{"formula": "cubic InPd", "sg": "Pm-3m, No. 221", "case": "+1.6% axial strain along [110] at fixed cross-section", "xc": "GGA-PBEsol", "lowest optical phonon frequency at Γ (imaginary shown as negative) [1/cm]": 131.8}
{"formula": "tetragonal NbScO4", "sg": "I41/amd, No. 141", "xc": "GGA-PBEsol", "lowest optical phonon frequency at Γ (imaginary shown as negative) [1/cm]": -61.99}
{"formula": "monoclinic BiSc3Se4Te2", "sg": "Cm, No. 8", "xc": "rVV10", "lowest optical phonon frequency at Γ (imaginary shown as negative) [1/cm]": 44.59}
{"formula": "tetragonal InPt6Sc", "sg": "P4/mmm, No. 123", "xc": "GGA-PBEsol", "lowest optical phonon frequency at Γ (imaginary shown as negative) [1/cm]": 82.81, "ρph(300 K) in the ab plane [μΩ·cm]": 16.10, "c-axis electron-phonon resistivity at room temperature [μΩ·cm]": 18.12, "electron-phonon coupling parameter": 0.282, "electron mean free path at room temperature [nm]": 8.214}
{"formula": "Sr3Ti2ZrO9", "sg": "P-3m1", "xc": "GGA-PBEsol", "lowest optical phonon frequency at Γ (imaginary shown as negative) [1/cm]": -35.00, "average ε∞": 5.628, "mean long-wavelength refractive index": 2.372, "birefringence n∥ − n⊥ relative to the optic axis": -0.003}
{"formula": "orthorhombic MoCd3N4", "sg": "Pmn21, No. 31", "xc": "r²SCAN", "lowest optical phonon frequency at Γ (imaginary shown as negative) [1/cm]": 63.07}
{"formula": "trigonal Mo2TiSe6", "sg": "P3m1, No. 156", "xc": "rVV10", "lowest optical phonon frequency at Γ (imaginary shown as negative) [1/cm]": 20.39}
{"formula": "cubic TiNa2TeO6", "sg": "Fm-3m, No. 225", "xc": "GGA-PBEsol", "lowest optical phonon frequency at Γ (imaginary shown as negative) [1/cm]": -146.2, "average ε∞": 5.011, "photon energy at which the absorption coefficient reaches 10 μm⁻¹ [eV]": 3.064, "power reflection coefficient at 589 nm [%]": 17.98, "n at 589 nm": 2.472, "extinction coefficient at 589 nm": 0.001}
{"formula": "tetragonal Al4FeNi3", "sg": "P4/mmm, No. 123", "xc": "HSE12s", "lowest optical phonon frequency at Γ (imaginary shown as negative) [1/cm]": 125.5}
{"formula": "tetragonal Cu4Ni", "sg": "I4/m, No. 87", "xc": "GGA-PBEsol", "lowest optical phonon frequency at Γ (imaginary shown as negative) [1/cm]": 171.1}
{"formula": "1T-HfS2", "sg": "P-3m1", "xc": "r²SCAN+D3(BJ)", "lowest optical phonon frequency at Γ (imaginary shown as negative) [1/cm]": 159.4, "lattice thermal conductivity at room temperature, averaged over x, y and z [W/(m·K)]": 13.95, "phonon thermal conductivity perpendicular to the c-axis at room temperature [W/(m·K)]": 19.42, "lattice thermal conductivity κL along c at room temperature [W/(m·K)]": 3.001, "κl,avg (300 K, no isotope scattering) [W/(m·K)]": 14.06}
{"formula": "tetragonal Cu3AsSe4", "sg": "I-42m, No. 121", "case": "shear strain of +3% between the [110] and [001] directions", "xc": "GGA-PBEsol", "lowest optical phonon frequency at Γ (imaginary shown as negative) [1/cm]": 61.45}